Calculated properties

According to DD-PBE0 + transition-state theory with r²SCAN prefactors, V_O in a-In-Ga-Zn-O (In:Ga:Zn = 5:1:6) (S7 (162-atom structural model)) (remark: a learned potential made the glass; not checked against measurements; the highest saddle's energy is only estimated; corrected for the glass's own relaxation) has a log10 of the defect's diffusivity in cm²/s (charge +2, at 100 °C) of -19.1, a log10 of the defect's diffusivity in cm²/s (charge +2, at 200 °C) of -15.3, a log10 of the defect's diffusivity in cm²/s (charge +2, at 300 °C) of -12.9 and a log10 of the defect's diffusivity in cm²/s (charge +2, at 400 °C) of -11.2.

According to HSE06 + transition-state theory with r²SCAN prefactors, interstitial H in amorphous InGaZnO4 (cooled at 270 K/ps) (168-atom sample no. 2) (remark: a learned potential made the glass; the activation energy is too high, to judge by measurements) has a log10 of the defect's diffusivity in cm²/s (at 200 °C, Fermi level at the conduction band minimum, with trapping at charge -1) of -17.3 and a log10 of the defect's diffusivity in cm²/s (at 400 °C, Fermi level at the conduction band minimum, with trapping at charge -1) of -12.5.

At the HSE06 + transition-state theory with r²SCAN prefactors level, interstitial H in a non-crystalline In-Ga-Zn mixed oxide (In:Ga:Zn = 2:1:3 by moles of metal) (S7 (162-atom structural model)) (remark: a learned potential made the glass; the activation energy is too high, to judge by measurements) shows a log10 of the defect's diffusivity in cm²/s (charge +1, at 100 °C) of -18.1, a log10 of the defect's diffusivity in cm²/s (charge +1, at 200 °C) of -14.6, a log10 of the defect's diffusivity in cm²/s (charge +1, at 300 °C) of -12.3 and a log10 of the defect's diffusivity in cm²/s (charge +1, at 400 °C) of -10.7.

At the r²SCAN + transition-state theory level, V_O in a-In-Ga-Zn-O (In:Ga:Zn = 1:1:4) (mean over samples) (remark: a learned potential made the glass; not checked against measurements) shows a log10 of the defect's diffusivity in cm²/s (charge +2, at 100 °C) of -19.8, a log10 of the defect's diffusivity in cm²/s (charge +2, at 200 °C) of -15.9, a log10 of the defect's diffusivity in cm²/s (charge +2, at 300 °C) of -13.3 and a log10 of the defect's diffusivity in cm²/s (charge +2, at 400 °C) of -11.4.